DFT results

| compound | space group | case | functional | remark | result |
|---|---|---|---|---|---|
| tetragonal Au5PbGe | P4/mmm, #123 | - | MACE-MPA-0 (machine-learned potential) | - | bulk modulus 83 GPa |
| trigonal AuCuIn2Sn4 | P3m1, #156 | - | PET-MAD-S 1.6 (machine-learned potential) | - | bulk modulus 60 GPa |
| tetragonal Cu6SbVTe8 | P-4m2, #115 | - | MACE-MPA-0 (machine-learned potential) | without LO-TO splitting | highest zone-center phonon frequency 252 cm-1 |
| tetragonal Ni5CuGa4 | P4/mmm, #123 | -0.8% isotropic strain within the (001) plane | r²SCAN | - | strain normal to the (001) plane 1.338 % |
| monoclinic Mg2HfZrN4 | P2/m, #10 | - | GGA-PBEsol | - | hole mass (harmonic mean over directions) 0.463 m_e; shear modulus (Hill average) 135.0 GPa; Young's modulus (Hill average) 327.4 GPa; Poisson's ratio (Hill average) 0.213; longitudinal speed of sound in a polycrystal 7.306 km/s |
| orthorhombic Pt5Ru | Cmmm, #65 | - | LAK | - | density of states within about 0.2 eV of the Fermi level 1.474 states/eV per atom |
| cubic NpN2 | Fm-3m, #225 | - | r²SCAN | - | net magnetic moment 0.3 μB/atom |
| cubic BaSrHgGe | F-43m, #216 | - | GGA-PBEsol | - | volume 31 Å³/atom |
| orthorhombic LaPdInGa2 | Imm2, #44 | +3% isotropic strain within the (100) plane | GAM | - | density of states within about 0.2 eV of the Fermi level 0.591 states/eV per atom |
| tetragonal Rb2HfClBr5 | I4mm, #107 | - | rMGGAC | doubtful | hole mass (harmonic mean over directions) 1.431 m_e |
| trigonal CrRu2MoN4 | P3m1, #156 | - | r2SCAN+rVV10 | - | density of states within about 0.2 eV of the Fermi level 0.682 states/eV per atom |
| KBaAs | P-62m | - | GGA-PBEsol | without LO-TO splitting | highest zone-center phonon frequency 170 cm-1 |
| triclinic C7H3ClN2O2 | P-1, #2 | +2.25% biaxial strain in (001), no Poisson relaxation | HSE06+D3 | - | theoretical smallest direct gap 3.928 eV; hole mass (harmonic mean over directions) 3.483 m_e; energy relative to the unstrained cell 0.332 meV/atom; mean in-plane stress, positive in tension 0.399 GPa |
| Pd3Ag2Bi | Cmmm | - | GGA-PBEsol | - | theoretical band gap 0.0 eV |
| C16H10O4S10 | P-1 | at 1 GPa | HSE06+D3(BJ) | doubtful: the cell isn't fully relaxed | theoretical band gap 1.3 eV |
| orthorhombic Pt2GeSi | Pmma, #51 | - | GGA-PBEsol | - | formation energy -0.5 eV/atom |
| cubic Ca2YSbO6 | Fm-3m, #225 | - | r²SCAN | - | mean electron effective mass 0.38 m_e |
| monoclinic Ag2Pd3Sn | C2/m, #12 | - | r²SCAN | - | density of states within about 0.2 eV of the Fermi level 0.314 states/eV per atom |
| cubic Nb3WCo8Al4 | Pm-3m, #221 | - | PBEsol+DMFT | - | largest lasting moment of a d shell in the paramagnet 0.556 μB; largest instantaneous moment of a d shell 1.710 μB; mass enhancement of the quasiparticles 1.970 |
| Ni4Rh | I4/m | - | vdW-DF-cx | - | density of states within about 0.2 eV of the Fermi level 1.419 states/eV per atom; spin polarisation near the Fermi level -54.03 %; largest spin moment on one atom 0.725 μB |
| orthorhombic PdFeCo6 | Cmmm, #65 | - | LDA | - | density of states within about 0.2 eV of the Fermi level 1.101 states/eV per atom; spin polarisation near the Fermi level -64.22 %; largest spin moment on one atom 2.627 μB |
| Rh5CuAl6 | Cmmm | - | SevenNet-l3i5 (machine-learned potential) | - | volume 14 Å³/atom |
| Co3Pt | P-6m2 | - | LDA | - | theoretical band gap 0.0 eV |
| AgSn | P4mm | - | revTPSS | doubtful | density of states within about 0.2 eV of the Fermi level 0.300 states/eV per atom; energy relative to the CsCl type structure -51.49 meV/atom |